Computed values

| crystal | space group | case | functional | remark | result |
|---|---|---|---|---|---|
| hexagonal GaN | - | substitutional technetium on the gallium site, charge +2, spin 1, about C3v symmetry, nucleus: Ga with 4 N at 1.94 to 1.96 Å, 5.53 Å from the atom with the most spin, mean of 3 alike | DD-PBE0 on HSE06 geometries | the isotropic part lacks core polarization | isotropic hyperfine parameter a(⁶⁹Ga) 1.07 MHz; ⁶⁹Ga anisotropic hyperfine parameter b (A∥ = a + 2b) 0.15 MHz |
| Ca+Ti co-substituted rocksalt Al0.75Sc0.25N (cation-site fractions: 8.33% Ca, 8.33% Ti) | - | unstressed, disorder represented by a single Al28Sc12Ti4Ca4N48 quasirandom cell | DFT-LDA | the same calculation in r2SCAN+rVV10 missed its lab check | E − Ewz 12.2 meV per formula unit |
| c-In2O3 | - | complex formed by substitutional gallium on the indium site and substitutional aluminum on the indium site, charge +1, spin 1/2, on the In site with 6 O at a mean 2.18 Å and the In site with 6 O at a mean 2.19 Å, about C1 symmetry, nucleus: In with 6 O at 2.12 to 2.22 Å, 2.22 Å from the atom with the most spin | HSE06 hybrid DFT | the isotropic part lacks core polarization | isotropic part of the ¹¹⁵In hyperfine interaction -103 MHz; anisotropic ¹¹⁵In hyperfine interaction constant b (A∥ = a + 2b) -2.79 MHz |
| InAl3As4 (indium aluminum arsenide) | P-43m | substitutional potassium on the indium site, atomically ordered alloy | DD-RSH-CAM | - | 0–0 transition energy for electron capture starting from charge state -1 1.01 eV; Franck–Condon relaxation energy on electron trapping by the -1 charge state 0.18 eV; average vibrational quantum for electron capture by a centre of charge -1 35 meV; lower bound on the HR factor for electron capture at charge -1 5.1; classical barrier height Eb for radiationless electron capture at defect charge -1 1.00 eV; PL peak position for radiative electron capture by the -1 charge state 0.84 eV |
| reaction Ni(Me-amd)2* → Ni(CH3NC(CH3)NCH2)(Me-amd)* + H* on Al/Ni-terminated NiAl(110) precovered with 7.3 CH3 per nm² | - | 1.64 nm² cell, Me-amd: N,N'-dimethylacetamidinate | harmonic transition-state theory on optB88-vdW//rev-vdW-DF2 | the same calculation in rev-vdW-DF2 missed its lab check on clean surfaces' barriers; the barrier may be far too high, as the path may not begin at the reactant's lowest pose; the surface itself rearranges; the layer rearranges into a higher form than its reference, and a lower one may exist; may be too fast, as any rise to the separated fragments isn't counted | log10 of the reactive uptake coefficient at 300 °C, excluding site blocking by the layer -14.4 |
| amorphous In-Zn mixed oxide with a molar In-to-Zn ratio of 5:1 | - | O atom (neighbours Zn at 2.12 Å (which has 5 O), In at 2.13 Å (5 O), In at 2.14 Å (5 O), In at 2.21 Å (5 O); 2.67 Å from the defect) at interstitial H (charge -1; as H on metal; nearest metals In at 1.9 Å, In at 1.9 Å, In at 3.2 Å, In at 3.2 Å and In at 3.5 Å) | HSE06 ΔSCF on r2SCAN geometries | not checked against measurements; a learned potential made the glass; usually not the lowest form at this charge; includes a lasting rearrangement of the glass; without the cell's charged background, about 0.2 eV higher per unit of positive charge | O 1s core-level binding energy shift relative to the O average in the defect-free film -0.04 eV |
| wurtzite AlN | P63mc | Hf on Al's site next to Zn on Al's site, charge -1, spin 1/2, about Cs symmetry, nucleus: Al with 4 N at 1.87 to 1.90 Å, 5.28 Å from the atom with the most spin | PBEsol on HSE06 geometries | - | quadrupole coupling constant CQ(²⁷Al) 1.86 MHz; spin density integrated over the atom's Voronoi cell 0.009 electrons |
| Ge(100)-(2×1) with every dimer capped by one SH and one H, the SH groups aligned on one side of the row | - | C atom (in C6H18HfN3; bonded to 3 H and N; one of 6 alike) of the adsorbed product of the step S-H* + Hf(NMe2)4 → S-Hf(NMe2)3* + HNMe2, adsorbate coverage of 0.78 per nm² | HSE06 ΔSCF on r2SCAN+rVV10 geometries | not checked against measurements; the product may have lower forms | core-level C 1s binding-energy shift relative to C bonded to 3 H and N in gaseous Hf(NMe2)4, a mean over 8 such atoms -0.09 eV |
| an extra Cl atom in amorphous Ir45Ta55 | - | in one cell, at the highest saddle of the easiest endless path, with nearby atoms Ta 2.33, Ta 2.36, Ta 2.38, Ta 2.46, Ir 2.51 Å away, without zero-point energy | RPBE on rescaled r2SCAN geometries | not checked against measurements; an unconverged hop may be higher; for H in metallic glasses such barriers are mostly above the measured ones; a learned potential made the glass | permeation activation energy (per atom, referenced to gas-phase Cl2) 4.07 eV |
| amorphous InGaZnO4 with a surface OH density of 6.9 nm⁻² | - | band of the O-H stretch of weakly hydrogen-bonded OH bonded to Ga and In (one mode per cell) at the reacting site before the step O-H* + O-Si(SiCl3)Cl2* → (O)2Si(SiCl3)Cl* + HCl (earlier: Si2Cl6 binds at O-H and loses Cl as HCl; SiCl3 = trichlorosilyl), 1.2 nm² per periodic cell | r2SCAN+rVV10 | one small patch, and a learned potential made the glass | average length of the stretching bonds 0.967 Å; Cartesian IFC between the bonded atoms in the bond direction 47.2 eV/Å²; length of the H···Cl hydrogen bond 2.52 Å |
| vapor-phase protonolysis Rh(C5H4Et)(CO)2 + CH3SH → Rh(CH3S)(CO)2 + C5H5Et | - | EtCpH: 1-ethylcyclopentadiene | ωB97M-V//ωB97X-D3(BJ) | this method missed its lab check on activation energies; the saddle lies below the separated products; part of the path wasn't followed, so the barrier may be higher | ΔH‡(298 K) relative to separated reactants on the singlet surface 76.5 kJ mol⁻¹ |
| bare Al(111) | - | C atom (bonded to 3 H and N; one of 2 alike) of intact adsorbed SiH3(NMe2), coverage 0.91 per nm² | r2SCAN ΔSCF on r2SCAN+rVV10 geometries | its lab check passed, but had no case like this; the hole is probably overscreened in this small cell | BE(C 1s) relative to the Fermi edge with single-line experimental calibration 286.53 eV |
| V_O with added S near the a-SiO2/a-InGaZnO4 interface | - | 0.7 Å into the a-InGaZnO4 from interface 2 | TASK | one site in one model; shallow levels aren't counted | stable charge state q at EF = EV (amorphous InGaZnO4) 2 e; equilibrium charge state at EF = EC in a-InGaZnO4 0.00 e |
| oxygen vacancy near the HfO2/Ge(001) interface | - | 0.2 Å into the amorphous HfO2 from interface 2, the lower (001) face of Ge against HfO2, at a site bonded to 2 Ge + 1 Hf, Fermi level at the VBM of Ge, against O2 molecules | r2SCAN meta-GGA | one site in one model; includes a wider rearrangement of the stack; the carrier is trapped on other atoms nearby; not checked against measurements | defect formation energy in charge state +1 3.60 eV |
| amorphous In-Zn mixed oxide with a molar In-to-Zn ratio of 1:1 | - | O atom (bonded to 2 In and 2 Zn; 3.08 Å from the defect) at an O vacancy (charge +2; the missing O was bonded to 3 In and 1 Zn; nearest metals In at 2.0 Å, Zn at 2.2 Å, In at 2.4 Å, In at 2.5 Å and In at 3.5 Å) | r2SCAN meta-GGA | not checked against measurements; a learned potential made the glass; without the cell's charged background, about 0.2 eV higher per unit of positive charge; with the core hole its sign may differ | O 1s binding energy shift in the initial-state approximation, relative to the O mean in the pristine film 0.16 eV; O 1s binding energy shift in the initial-state approximation, relative to the same atom without the defect 0.07 eV |
| zinc blende GaP | F-43m | complex formed by substitutional zinc on the gallium site and substitutional cadmium on the gallium site, charge -1, spin 1/2, about Cs symmetry, nucleus: Zn with 4 P at 2.34 to 2.39 Å, part of the defect, 2.36 Å from the atom with the most spin | HSE06 hybrid DFT | - | ⁶⁷Zn quadrupolar coupling constant CQ 12.9 MHz; quadrupolar asymmetry parameter ηQ 0.30; spin density integrated over the atom's Voronoi cell 0.027 electrons; spin-up minus spin-down s occupation in the atom's PAW sphere -0.003 electrons; atomic p spin population ρp (PAW sphere) 0.010 electrons; d-projected spin magnetization within the atom's PAW sphere 0.013 electrons |
| Ga at the coincidence interface between Cu(111) and bcc Ta(110) | - | area per solute 0.78 nm², surface cell ratio 14:10, relative rotation 10.2°, residual Ta strain 3.1% / -2.7% | r2SCAN meta-GGA | not checked against measurements; an idealized interface, with no sites tried inside the Ta; the conductor would break within itself first | segregation energy E_seg^surf for the Ta free surface exposed by fracture, measured from a substitutional bulk Cu site (< 0 if bound) -0.06 eV |
| surface reaction cyclo[C(CH3)(SiH2)CHCHCHCH]* -> cyclo[C(CH3)(SiH)CHCHCHCH]* + H* on Si-terminated ZrSi2(021) (cell setting with c < a < b) | - | - | optB88-vdW//rev-vdW-DF2 | not checked against measurements | reaction energy with each species adsorbed separately -0.20 eV |
| OH⁻-mediated Si–N bond breaking in the SiF3-N(SiH3)2 cluster model of silicon nitride in water | - | plus 6 explicit H2O, etchant conc. 1 M, proceeding associatively on a path other than the lowest found | PBE0-D3(BJ)/SMD//B3LYP-D4 | this method missed its lab check; rough, as a constrained structure stands in for a saddle; ωB97M-V's Si-N barriers are far below those from measured etch rates | activation free energy at 25 °C (largest rise from the reactants or any earlier minimum) 78.1 kJ mol⁻¹ |
| bixbyite La2O3 | - | substitutional indium on the lanthanum site, at the 8a Wyckoff position with 6 O nearest neighbours, average distance 2.45 Å | DD-RSH-CAM | r2SCAN misplaces the host's 4f levels; the host's gap may be too wide | charge-state transition level (0/2-) referenced to the VBM 4.79 eV; charge-state transition level (0/2-) under the CBM 1.42 eV |
| antipolar orthorhombic (Pbca) Hf0.5Zr0.5O2 with Al on 6.25% of the cation sites and Ta on 6.25% of the cation sites | - | clamped to the polar phase's (001) plane at 0% biaxial strain, in its own lowest orientation, one quasi-random Hf14Zr14Al2Ta2O64 cell | DFT (PBEsol) | not checked against measurements | energy relative to the polar o-phase (Pca2_1) film 9.9 meV per formula unit |
| rhombohedral perovskite LaAlO3 | - | complex formed by an oxygen vacancy and substitutional fluorine on the oxygen site, at the energy minimum of the migration path | HSE06 hybrid DFT | rough, as the host's stress is far from linear; the pair may not be bound; a rival form or path lies close; not checked against measurements | trace of the relaxation volume tensor for q = +3, EF at the VBM 1.8 Å^3; relaxation volume of the defect with charge +3, electron chemical potential at the CBM -2.5 Å^3 |
| Rh | Fm-3m | (111) cleavage through a layer of interstitial H, H areal density 8.0 nm⁻², i.e. 1 per 2 in-plane primitive cells, uncharged cell, interlayer spacing 2.19 Å at the cut | PBEsol on rescaled r2SCAN geometries | - | change in relaxed ideal work of fracture per H atom (energy at the new surface minus that in the bulk, negative if embrittling) -0.77 eV; relative change in relaxed cleavage energy compared with the pristine crystal -20.2 % |
| reaction Si2H6* → 2 SiH3* on Si-terminated CoSi2(111) precovered with 1.3 iPr-amd per nm² | - | 1.49 nm² cell, iPr-amd: N,N'-diisopropylacetamidinate | optB88-vdW//rev-vdW-DF2 | the same calculation in rev-vdW-DF2 missed its lab check on clean surfaces' barriers; the clean surface's cell may differ in width | ETS(covered) − ETS(clean), both relative to the gas phase 0.32 eV |